{"formula": "RhCu2Al3", "sg": "Cmmm", "xc": "r2SCAN", "DOS near E_F (about ±0.2 eV) [states/eV per atom]": 0.205, "ρ_0λ averaged over transport directions [10⁻¹⁶ Ω m²]": 14.95}